Ge3Bi10Se2Te21 (P3) (distant dopant pair) was studied in r2SCAN+rVV10, where its closest separation of the Se atom pair equals 6.191 Å.

Within hybrid DFT (HSE06), ordered Cu2ZnSnSe0.5S3.5 (Cc) (distant dopant pair) is found to have a closest separation of the Se atom pair of 5.572 Å.

Pb4Hf2Ti2SeO11 (P1) (distant dopant pair) was studied in hybrid DFT (HSE06), where its closest separation of the Se atom pair equals 4.841 Å.

Within DFT (r2SCAN), Ge23Se (P1) (distant dopant pair) is found to have a closest separation of the Se atom pair of 3.886 Å.